Task: estimate the DFT (r2SCAN) result for substitutional chromium on the magnesium site in rock-salt magnesia (μ$_{tot}$(q = +1) = 3 μB, μ$_{tot}$(q = 0) = 4 μB) (remark: such barriers missed their lab check, and real ones can be far lower).
Answer: electron capture barrier from Marcus theory (initial charge state +1) 0.00 eV, classical hole capture barrier at charge 0 from the configuration coordinate diagram 1.26 eV and Marcus barrier for hole capture in charge state 0 0.99 eV